First-principles data

Task: estimate the rev-vdW-DF2 result for an ordered monolayer of the phosphonic acid C12H24F3O3P (R-PO(OH)2 → RPO3H* + H*, R = 12,12,12-trifluorododecyl, H* on a surface anion) on bare w-ZnO(10-10) (remark: this kind of calculation missed its lab check; at one density or more, protons moved, so the layer isn't quite the equation's product).
Answer: energetically most favorable coverage on a per-molecule basis (out of 2.39, 2.98 and 3.98) 2.98 molecules/nm²

Task: estimate the r2SCAN result for an In atom (neighbours O at 2.03, 2.03, 2.13, 2.14 and 2.63 Å; nearest metal In at 3.36 Å; 5.6 Å from the defect) at an O vacancy holding one H (charge 0; as H on metal; the missing O was bonded to 2 Ga and 1 Zn; nearest metals Ga at 1.8 Å, Ga at 1.8 Å, In at 3.0 Å, Zn at 3.1 Å and Zn at 4.0 Å) in a-InGaZnO₄ (low density, 5.24 g/cc) (remark: not checked against measurements; a learned potential made the glass; this method's Ga and In couplings were 30 to 70% too small in two measured radicals; the isotropic part lacks core polarization; this form is never the stable one in HSE06).
Answer: isotropic hyperfine parameter a for In-115 38.3 MHz, principal value of A(¹¹⁵In) with the smallest magnitude 37.0 MHz, principal ¹¹⁵In hyperfine coupling constant of intermediate magnitude 37.9 MHz and principal value of A(¹¹⁵In) with the largest magnitude 40.0 MHz

Task: estimate the DD-r²SCAN result for hydrogen in an interstitial position adjacent to lithium substituting for gallium in monoclinic Ga₂O₃ (4-coordinate Ga site, mean Ga–O bond length 1.84 Å, spin-only moments 2 μB (charge +1) and 1 μB (charge 0)) (remark: the host also self-traps holes; from an extrapolated curve; such barriers missed their lab check, and real ones can be far lower).
Answer: ΔE_b for hole capture, q = 0 (classical, from potential energy curves along the configuration coordinate) 0.07 eV

Q: What does PBEsol give for Ruddlesden-Popper Sr₅Ti₄O₁₃ with 1 La and 1 Na substituting for Sr per 2 formula units (lowest-energy config. found, stress σ = 0, s.g. P1) (remark: not checked against measurements; its symmetry isn't settled)?
A: The wavenumber of the lowest-lying optic mode at the Brillouin-zone centre (44-atom cell, no LO–TO splitting) is 20 1/cm and the highest zone-centre optical phonon frequency in the 44-atom cell without LO-TO splitting is 820 1/cm.

Task: estimate the r²SCAN-D4/SMD//B3LYP-D4 with no outer waters result for the aqueous conversion of [Ce(C8H4O4)(H2O)8]⁺ (tricapped trigonal prismatic, doublet, ligand bound by 1 carboxyl O) to [Ce(C8H4O4)(H2O)7]⁺ (square antiprismatic, doublet, ligand bound by 1 carboxyl O) (balanced by liquid water; ligand, in any protonation state: phthalate) (remark: not checked against measurements; Ce's f orbital was held fixed, which can move it by several kJ/mol).
Answer: standard-state Gibbs free energy change (25 °C) -0.3 kJ mol⁻¹

Q: What does transition-state theory on HSE06-D3(BJ)//r²SCAN+rVV10 with a ωB97M-V cluster correction give for the etch step (*Ge)2(*SiH)Ge(OH) + H2O(g) + H2O(g) → (*Ge)(*SiH)Ge(OH)2 + *GeH + H2O(g) (H2O breaking the Ge-Ge back bond, with a second H2O as the proton's relay) on (2×1)-reconstructed Si₀.₅Ge₀.₅(100) surface with each dimer atom terminated by one hydrogen atom (A_cell = 1.22 nm²) (remark: r2SCAN+rVV10 missed its lab check on barriers; one random arrangement of the alloy)?
A: The log10(k/s⁻¹) for barrier crossing from the adsorbed state at 25 °C is -22.3, the log10(k/s⁻¹) for barrier crossing from the adsorbed state at 250 °C is -8.0 and the log10(k/s⁻¹) for barrier crossing from the adsorbed state at 600 °C is -0.4.

Task: estimate the optB88-vdW//rev-vdW-DF2 result for the reaction AlCpI* → AlI* + (Cp)* on Al/Cu-terminated η2-CuAl(001) (axes b < c < a) (remark: this method puts whole depositions too far uphill; an adsorbate has partly split).
Answer: surface reaction energy ΔE, each adsorbate in its own cell -0.37 eV

Task: estimate the HSE06-D3(BJ)//r²SCAN+rVV10 with a CCSD(T) cluster correction result for the etch step (*N)SiF3 + Cl(g) → *N• + SiClF3(g) (Cl• breaking the last Si-N back bond, from the Si side; once the site has reacted with 2 HF) on β-phase Si₃N₄(0001) with surface densities of 6.0 nm⁻² for fluorine and 6.0 nm⁻² for NH (1.50 nm² slab cell) (remark: this method missed its lab check on barriers; semilocal DFT tends to lower or remove radicals' barriers).
Answer: reverse barrier height referenced to the adsorbed products 0.58 eV

Task: estimate the r²SCAN on HSE06 geometries result for nitrogen in an interstitial position adjacent to tin substituting for hafnium in monoclinic HfO₂ (charge 0, spin 1/2, about C1 symmetry, nucleus: N with 1 O at 1.32 Å, 1 Sn at 2.09 Å and 2 Hf at 2.25 to 2.41 Å, part of the defect and with the most spin).
Answer: atomic spin population (Voronoi partitioning) 0.529 electrons

Q: What does HSE06 give for B on N's site in BN in F-43m (net spin 1 μB at charge +1 and 2 μB at charge 0) (remark: the spin is unsure; such values missed their lab check)?
A: The photoluminescence linewidth at 0 K for recombination of a conduction-band electron with the defect in charge state +1 is 0.88 eV.

Q: What does r²SCAN + transition-state theory give for interstitial H in amorphous In-Ga-Zn oxide (In:Ga:Zn = 3:1:2) (168-atom sample no. 2) (remark: a learned potential made the glass; the activation energy is too high, to judge by measurements)?
A: The activation energy of the defect's diffusivity at charge +1, 100 to 400 °C is 1.47 eV and the log10 D_0 (cm²/s), q = +1, 100–400 °C is -1.6.

Q: What does rev-vdW-DF2 give for solid Os(tmeda)(acac)2 (molecular crystal, space group P-1, 2 formula units per primitive cell, hypothetical packing copied from the Ru analogue) (remark: this method missed its lab check on differences between like compounds; this functional's sublimation energies depend on the pseudopotentials)?
A: The static sublimation energy without vibrational contributions is 135.5 kJ mol⁻¹, the heat of sublimation at 298 K (approximated as static energy − 2RT) is 130.5 kJ mol⁻¹, the negative of the intermolecular contribution to the lattice energy (−U_inter) is 141.9 kJ mol⁻¹ and the conformational energy change from the in-crystal to the relaxed gas-phase geometry is -6.5 kJ mol⁻¹.

Q: What does harmonic transition-state theory on r²SCAN+rVV10//rev-vdW-DF2 give for the reaction SiHCl3* → SiHCl2* + Cl* on Si-terminated tetragonal MoSi2(112) precovered with 19.4 Mo per nm² (1.24 nm² cell) (remark: the same calculation in rev-vdW-DF2 missed its lab check on clean surfaces' barriers; the surface itself rearranges; the layer rearranges into a lower form than its reference; a pose with a barely broken bond is lower; an adsorbed state may be short-lived; no saddle was found on the path; further bonds break past the saddle)?
A: The log10 of the reverse rate constant in s⁻¹ at 300 °C, per site at unit coverages is -20.9.

Q: What does HSE06 on r²SCAN geometries give for B_Si at the Si core of the 90° Shockley partial dislocation in SiC in F-43m (Burgers vector 1/6⟨112⟩, line along ⟨110⟩, glide plane (111), core structure: glide set, with the double-period reconstruction, one defect per 12.3 Å of line) (remark: the same calculation in r2SCAN missed its lab check in Si)?
A: The segregation energy from the bulk (charge state -1) to the dislocation core (charge state +1), Fermi level at mid-gap, sign chosen so that positive means attraction is 2.05 eV, the E_b to the dislocation (q = +1, E_b > 0 attractive) is 4.06 eV, the E_b to the dislocation (q = 0, E_b > 0 attractive) is 2.05 eV and the E_b to the dislocation (q = -1, E_b > 0 attractive) is 0.67 eV.

Q: What does RPBE on rescaled r²SCAN geometries give for the substitutional Ti-Ti pair on Al sites in RuAl in Pm-3m (CsCl structure, 108-atom host supercell) (remark: not checked against measurements)?
A: The binding energy of the lowest-energy configuration found (positive = attractive) is -0.030 eV.

Q: What does r²SCAN with HSE06 band edges give for Fe on La's site in hexagonal La2O3 in P-3m1 (remark: a further charge may be stable; a charge may not be stable; this method missed its lab check)?
A: The q_min (lowest stable charge state) is -3 e.